{"formula": "Ta₄Pb₃CdO₁₄", "sg": "R3̄m", "xc": "LC-ωPBE", "calculated band gap E_g [eV]": 8.12}
{"formula": "Sn₂Ni₄Sm", "sg": "I4/mcm", "xc": "HSE06", "calculated band gap E_g [eV]": 0.00}
{"formula": "Pd2PtGe2", "sg": "Cmc21", "case": "(010) surface, 6.8 Å film", "xc": "r2SCAN", "calculated band gap E_g [eV]": 0.00}
{"formula": "AlCoTi₂", "sg": "R3m", "xc": "LDA", "calculated band gap E_g [eV]": 0.00}
{"formula": "Al₂GaAs₃", "sg": "Pmn2₁", "case": "(010)-oriented surface, film thickness 12.1 Å", "xc": "r2SCAN", "calculated band gap E_g [eV]": 1.28}
{"formula": "Ga₃CdZn₂V", "sg": "C2/m", "xc": "r2SCAN+SOC", "calculated band gap E_g [eV]": 0.00}
{"formula": "RuSrGe₃", "sg": "P6₃/mmc", "case": "(112̄0)-oriented surface, film thickness 6.1 Å", "xc": "PBEsol", "calculated band gap E_g [eV]": 0.00}
{"formula": "HfSeHI", "sg": "R3m", "xc": "rVV10", "calculated band gap E_g [eV]": 1.69}
{"formula": "Al₃InBAs₅", "sg": "R3m", "case": "(112̄0)-oriented surface, film thickness 7.9 Å", "xc": "HISS", "calculated band gap E_g [eV]": 1.84}
{"formula": "Hf6VAs2", "sg": "P-62m", "case": "(10-10) surface, 12.7 Å film", "xc": "PBEsol+DMFT", "calculated band gap E_g [eV]": 0.00}
{"formula": "HfCu₂S₃", "sg": "P2₁/m", "xc": "MS2", "calculated band gap E_g [eV]": 0.61}
{"formula": "PdMoTa₂", "sg": "P4/mmm", "case": "(110)-oriented surface, film thickness 11.4 Å", "xc": "HSEsol", "calculated band gap E_g [eV]": 0.00}
{"formula": "aluminum antimonide (AlSb)", "sg": "Cmcm", "xc": "HSE12", "calculated band gap E_g [eV]": 0.00, "expt.": "AlSb (sphalerite, F-43m): band gap 1.58 eV (300 K, indirect)"}
{"formula": "In2Ga3P4As", "sg": "Cm", "case": "(010) surface, 8.0 Å film", "xc": "HSE06", "calculated band gap E_g [eV]": 1.87}
{"formula": "Ga₂Ni₄VZr", "sg": "P4/mmm", "xc": "MGGAC", "calculated band gap E_g [eV]": 0.00}
{"formula": "ZrICl", "sg": "Cm", "xc": "DD-RSH-CAM", "calculated band gap E_g [eV]": 0.83}